First-principles data

orthorhombic Ag1 La4 Li1 O8 (Cmmm) by r²SCAN → hole effective mass along [100] 1.9 m_0, hole effective mass along [001] 2.0 m_0, hole effective mass along the b axis 3.1 m_0
monoclinic Br6 In1 K3 Rb2 (C2/m) by r2SCAN+rVV10 → formation energy relative to the convex hull 21 meV per atom, atomization energy per atom 3.09 eV atom⁻¹, density 3.33 g/cm³
orthorhombic Nb1 Pd1 Si1 (Pnma) by r²SCAN → Fermi-level density of states 0.55 per eV per atom
rhombohedral H6 Ir1 La1 (R-3m) by r²SCAN → cohesive energy with SOC 3.54 eV atom⁻¹
Mg30CrSnO32 (P4/mmm) by r2SCAN+U shifted to the HSE06 gap → real part of the refractive index at 589 nm with the electric field perpendicular to c 1.78, nc(589 nm) 1.85
orthorhombic perovskite CdSnO3 by r²SCAN → electric field gradient Vzz at Cd -7.19 ×10²¹ V/m², Cd-site field-gradient asymmetry parameter 0.13, electric field gradient Vzz at Sn 3.23 ×10²¹ V/m², Sn-site field-gradient asymmetry parameter 0.22
monoclinic Ag3 F9 Ti1 (Cc) by HSE → largest magnitude of the magnetisation integrated over one Ag-centred atomic sphere 0.58 μB, largest magnitude of the magnetisation integrated over one F-centred atomic sphere 0.19 μB
Ca3Te2Se (Immm) by r2SCAN+rVV10 → modulus of elasticity in shear 30.0 GPa, Young's modulus E 73.7 GPa, Poisson's ratio 0.23, density 4.21 g/cm³, hydrostatic bulk modulus 44.9 GPa, universal anisotropy index (5G_V/GR + KV/KR − 6) 0.48
monoclinic Bi2 Cl1 Ga1 S4 (C2/m) by r2SCAN+rVV10 shifted to the HSE06 gap → refractive index n for 589 nm light polarised almost normal to the a–b plane 3.15, n(589 nm) at 6° from the a axis 3.40, refractive index at 589 nm for light polarized along b 3.46
rhombohedral Al2 Au4 Cu1 La1 (R-3m) by r²SCAN → free-carrier plasma frequency 5.19 eV, rms band velocity at the Fermi level 7.62 ×10⁵ m/s, ρ·λ 14.6 ×10⁻¹⁶ Ω m², minimum plasma frequency 3.21 eV, largest intraband plasma frequency 5.94 eV, product of resistivity and electron mean free path along the most favourable axis 11.5 ×10⁻¹⁶ Ω m²
monoclinic Ca1 K3 O9 Pu2 (Cm) by r2SCAN+U → absolute difference between majority- and minority-spin VBM energies 0.78 eV, conduction band edge splitting ΔEc between spin channels 0.15 eV
Ti2NiZn (P4/mmm) by r²SCAN → Fermi-level density of states 0.48 per eV per atom
CsCl-type GdAg by r²SCAN → reflectance at 450 nm 38 %, reflectance at 550 nm 39 %, reflectance at 633 nm 52 %, reflectance at 650 nm 54 %
tetragonal Ga2 Ta2 W1 (P4/mbm) by r²SCAN → number of electrons in occupied 4p states per Ga atom 2.4, Ga 4p-band center vs. EF (occupied states) -3.94 eV
Mg2HgCdSe4 (I-42m) by r2SCAN+rVV10 → bulk modulus 52 GPa
tetragonal Ba2 Ga3 Pt4 Sb1 (P-4m2) by r²SCAN → spectral width of the indefinite-permittivity range 0.00 eV, average interband ε₂ between 800 and 2500 nm 35
Zr2Pd9Cu (P4/mmm) by r²SCAN → color coordinate L* 83, colour parameter a* -5, colour coordinate b* 2, metric chroma C*ab 5
monoclinic Br6 K2 Pb1 Sr1 (P21/c) by r2SCAN+rVV10 → electric field gradient Vzz at K -0.99 ×10²¹ V/m², K-site field-gradient asymmetry parameter 0.72, K NQCC (absolute value) 1.44 MHz, maximum potassium nuclear quadrupole resonance (NQR) frequency 0.780 MHz, electric field gradient Vzz at Sr 0.76 ×10²¹ V/m², Sr-site field-gradient asymmetry parameter 0.74
trigonal Co2 Ir2 Rh1 (P-3m1) by r²SCAN → reflectance at 450 nm 70 %, reflectance at 550 nm 73 %, reflectance at 633 nm 76 %, reflectance at 650 nm 77 %
tetragonal Cr7 V1 (I4/mmm) by r²SCAN → bulk modulus 117 GPa
cubic As1 Mn2 V1 (Fm-3m) by r²SCAN → color coordinate L* 81, colour parameter a* 3, colour coordinate b* 2, metric chroma C*ab 4
monoclinic Ca2 Cl2 O2 (C2/m) by r2SCAN+rVV10 → volume 19 Å^3/atom
Zr2FeRh (Fm-3m) by r2SCAN with spin–orbit coupling → μ₀M_spin 0.18 T
LaYZr2O7 (Imma) by r²SCAN → C11 308 GPa, C12 113 GPa, C13 111 GPa, C22 283 GPa, C23 109 GPa, C33 299 GPa
orthorhombic Fe1 Ir1 Ni1 Ti1 (Pmmm) by r²SCAN → number of electrons in occupied 3d states per Ti atom 2.9, Ti 3d-band center vs. EF (occupied states) -2.60 eV, number of electrons in occupied 3d states per Fe atom 6.6, Fe 3d-band center vs. EF (occupied states) -2.84 eV, number of electrons in occupied 3d states per Ni atom 8.8, Ni 3d-band center vs. EF (occupied states) -2.04 eV
tetragonal Ni4 P3 Y2 Zn1 (P-4m2) by r²SCAN → calculated VBM–CBM gap 0.0 eV
tetragonal Pd9 Sn1 Ti2 (P4/mmm), tin-119 Mössbauer spectra by r²SCAN → Sn isomer shift relative to CaSnO3 or SnO2 1.70 mm/s, Sn quadrupole splitting -0.11 mm/s, electric field gradient Vzz at Sn 1.36 ×10²¹ V/m², Sn-site field-gradient asymmetry parameter 0.00
rhombohedral Ba4 O12 Ta2 W1 (R3m) by r2SCAN shifted to the HSE06 gap → energy at which direct absorption first reaches 1 per micrometre 4.62 eV, calculated absorption onset energy minus bandgap 0.27 eV, energy at which direct absorption first reaches 10 per micrometre 4.95 eV, coefficient of direct absorption for 589 nm light 0.00 per μm, photovoltaic efficiency limit of a 0.5 μm film from direct optical transitions 0.0 %
CrZrNbO6 (P42nm) by r2SCAN+U → bulk modulus 219 GPa
orthorhombic Rh1 Ta2 Ti5 (Fmm2) by r²SCAN → number of electrons in occupied 3d states per Ti atom 2.9, Ti 3d-band center vs. EF (occupied states) -1.42 eV, number of electrons in occupied 5d states per Ta atom 4.3, Ta 5d-band center vs. EF (occupied states) -1.60 eV, number of electrons in occupied 4d states per Rh atom 8.2, Rh 4d-band center vs. EF (occupied states) -2.91 eV
triclinic O6 Sb2 Ti1 Zn1 (P1) by r²SCAN → C44 37.9 GPa, C55 36.9 GPa, C66 19.1 GPa, C14 11.9 GPa, C15 -21.4 GPa, C16 19.7 GPa
La5NiIn2 (Pbam) by r²SCAN → optical dielectric constant (real part, 633 nm) -2.2, imaginary part of the relative permittivity at 633 nm 18